Computed values

(0001) surface of β-Si3N4 with NH2 and NH coverages of 6.0 and 6.0 nm⁻², Fe atom (in C4FeO4; bonded to 4 C, and to N of the surface) of the adsorbed product of the step Fe(CO)5 → Fe(CO)4* + CO, at a coverage of 0.67/nm² / r²SCAN ΔSCF on r²SCAN+rVV10 geometries (remark: its lab check passed, but had no case like this; its calibration, in a metal, may not carry over; the product may have lower forms; less sure, as electrons probably drifted into a level that the hole pulls down; less sure for a transition metal in a compound) / Fe 2p3/2 BE (vs. E_vac of the adsorbate-free surface, one-point calibration to experiment): 713.14 eV
a regular Ge-Ge bond near the interface of nitrided GeO2 on Ge(001), 0.1 Å into the amorphous GeO2 from interface 2, at a site bonded to 3 Ge + 1 O / DFT (r2SCAN) (remark: one site in one model; not converged with the cell's size; the same calculation in HSE06 missed its lab check) / effective Hubbard correlation energy U of the defect at charge -1: -1.27 eV
tungsten at the coincidence-lattice interface between Cu(111) and the C-terminated (-1-1-1) face of cubic 3C-SiC, interfacial solute density of one atom per 0.72 nm², 13:9 surface cells in coincidence at 13.9°, SiC side strained by -1.4% and -1.4% / DFT (r2SCAN) (remark: this method missed its lab check; an idealized interface, with no sites tried inside the SiC) / effect of solute on work of separation, per solute atom, Rice-Wang (positive = cohesion-enhancing, negative = embrittling), Cu-side fracture surface carrying the solute: 0.70 eV / change in work of separation per area for cleavage that leaves the solute on copper: 0.16 J/m^2
bare Ir(111), ordered monolayer of the carboxylic acid C11H5F17O2 (R-COOH → RCOO* + ½ H2, R = 1H,1H,2H,2H-perfluorodecyl), 3.14 molecules per nm², 2 per cell / rev-vdW-DF2 (remark: this kind of calculation missed its lab check; such changes were mostly too negative) / work function shift relative to the uncoated surface: 0.03 eV